DFT results

r2SCAN+rVV10 predicts that Cs2RhO3 (space group Cmcm, No. 63) has a ΔH_f of -1.2 eV atom⁻¹.
DFT-r2SCAN predicts that Sc2Rh4GaAl (space group P4/mmm) has an EFG tensor eigenvalue V_zz for Rh of 0.04 ×10²¹ V/m², an EFG tensor eigenvalue V_zz for Ga of 0.08 ×10²¹ V/m², a Ga quadrupolar asymmetry parameter η_Q of 0.00, a magnitude of C_Q(Ga) of 0.320 MHz, a highest zero-field quadrupole resonance frequency of the Ga nuclei of 0.160 MHz and an EFG tensor eigenvalue V_zz for Al of -0.03 ×10²¹ V/m².
r2SCAN+rVV10 gives SrPa2Cl11 (space group I4/mcm, No. 140) a protactinium 6d occupation number per atom of 2.3, a protactinium 5f occupation number per atom of 1.7, a centroid of the occupied Pa 5f PDOS (E_F = 0) of -2.57 eV, a chlorine 3p occupation number per atom of 5.3 and a centroid of the occupied Cl 3p PDOS (E_F = 0) of -3.79 eV.
r2SCAN+rVV10 shifted to the HSE06 gap predicts that C13H10Cl2O3S (space group P-1, No. 2) has a direct absorption onset at α = 1 μm⁻¹ of 4.69 eV, a computed optical absorption onset relative to E_g of 0.01 eV, a direct absorption onset at α = 10 μm⁻¹ of 4.86 eV, an α_direct at λ = 589 nm of 0.00 per μm and a maximum theoretical PV efficiency for a 0.5-micrometer-thick absorber (direct absorption only) of 0.0 %.